Computed values

3-atom Re cluster on a single sheet of h-BN, lowest-lying isomer found, unreacted with the support | rev-vdW-DF2 (remark: the same calculation in r2SCAN+rVV10 missed its lab check) | binding energy per atom against isolated adatoms (positive if bound): 2.95 eV | energy to detach one atom as an isolated adatom: 4.35 eV | energy per atom relative to the bulk metal: 4.94 eV | binding energy per atom against free atoms (positive if bound): 3.14 eV
hexagonal La2O3, V(O)-Zr(La) complex, charge 0, spin 1/2, on the O site with 4 La at a mean 2.39 Å, about Cs symmetry, nucleus: La with 6 O at 2.34 to 2.78 Å, 3.76 Å from the atom with the most spin | r2SCAN on HSE06 geometries (remark: hardly checked against measurements for such a metal; this charge is never the stable one; the orbital term is left out, and may be large; the isotropic part lacks core polarization) | isotropic ¹³⁹La hyperfine coupling a: 130 MHz | axial ¹³⁹La hyperfine coupling b (A∥ = a + 2b): 13.4 MHz